First-principles data

| crystal | system | method | Hf–Cl Wiberg BO | Wiberg index for the hafnium–hydroxide bond | smallest Wiberg bond order among the Hf–OH2 bonds | Hf–H₂O Wiberg bond order (highest value) |
|---|---|---|---|---|---|---|
| aqueous [HfCl2(OH)2(H2O)2] | distorted octahedral, singlet | ωB97M-V/SMD//B3LYP-D4 with no outer waters | 0.69 | 0.95 | 0.31 | 0.32 |